[PET-MAD-S 1.6 (machine-learned potential)] monoclinic PtPdLa₃Ge₂ (C2/c, #15): S-wave velocity of the polycrystalline material = 1.670 km/s, elastic-constant Debye temperature T_D = 189.9 K
[PBEsol] tetragonal Al₂BaGe₂ (I4/mmm, #139), (101)-oriented surface, slab thickness = 8.1 Å: ⟨d_NN⟩ = 2.706 Å, film thickness t from the outermost nuclear positions = 6.814 Å, minimum distance between any two atoms = 2.494 Å
[PBEsol] tetragonal AgCsCl₃ (I4/mmm, #139), point defect Rb_Cs, 1 out of 6: DOS within ~0.4 eV of E_F = 0.214 states/eV per atom
[PBEsol] hexagonal ZnSrOTe (P6₃mc, #186) (remark: without LO-TO splitting): maximum zone-center phonon frequency (no LO-TO splitting) = 570 cm-1
[MACE-MPA-0 (machine-learned potential)] monoclinic InPd (C2/m, #12), neutral point defect Pd_In (next to 5 In and 6 Pd), 30-atom supercell, In-rich conditions: formation enthalpy = 1.75 eV
[HSE06] tetragonal In₂ZnBa₄ (I4/mmm, #139), point defect Al_In, 1 out of 8: DOS within ~0.4 eV of E_F = 0.798 states/eV per atom
[r2SCAN] hexagonal InCuCa (P6̄2m, #189), (101̄0)-oriented surface, slab thickness = 6.4 Å (remark: doubtful): DOS within ~0.2 eV of E_F = 0.462 states/eV per atom
[LDA] Sn3Ge7Si2 (P3m1) (remark: doubtful): DOS within ~0.4 eV of E_F = 0.186 states/eV per atom
[PBEsol] rhombohedral CdCN₂ (R3̄m, #166), point defect Ge_N, dopant: Ge, 6.25% (remark: doubtful): total magnetization of the cell = 0.375 μ_B, maximum local spin moment = 0.029 μ_B
[WC] Zr3S5Te, Sb substituting for S (site 1 of 2) in a sheet, 1 in 20: E_vac − E_F = 5.75 eV
[PBEsol] hexagonal Ga₃Ru₂Mg₃ (P6̄2m, #189), point defect Co_Ru, 1 out of 6: DOS within ~0.4 eV of E_F = 0.503 states/eV per atom
[PBEsol] SrMg3SnN4 (Cm): bulk elastic modulus = 102 GPa
[PBEsol] hexagonal Ni₄CaB (P6/mmm, #191), point defect Al_B, 1 out of 6: substitutional energy = 1.20 eV
[PBEsol] monoclinic Zn₆Fe₆Hf (C2/m, #12), neutral point defect V_Fe (site 2 of 2), 26 atoms per supercell (remark: doubtful: it relaxed to a cell whose proportions differ from the given one's by over 8%): DOS within ~0.4 eV of E_F = 0.782 states/eV per atom, spin polarisation in the vicinity of the Fermi level = -23.73 %, total magnetization of the cell = 20.29 μ_B, maximum local spin moment = 2.057 μ_B
[r2SCAN] ScCr2AlO6 (R3), neutral Sc interstitial, 40-atom cell: greatest distance moved by any host atom = 0.335 Å
[r2SCAN] tetragonal Co₂SrN₂ (I4/mcm, #140): lattice constant a = 6.000 Å, unit-cell edge length c = 8.311 Å, crystal density = 5.183 g cm⁻³, ⟨d_NN⟩ = 1.993 Å, average distance d_avg from Sr to the 16 nearest atoms = 3.095 Å